First-principles data

scheelite-structured LiYF4(101) covered by RuAl(110)
functional: r²SCAN+rVV10 with HSE06 band edges
Ec − EF at the interface: 4.02 eV

P6/mmm ThNi2(10-10) on F-43m BeTe(110)
functional: r²SCAN+rVV10 with HSE06 band edges
remark: this method failed a lab check: a barrier's change between two metals on one substrate
Ec − EF at the interface: 1.17 eV
EF − Ev at the interface: 1.22 eV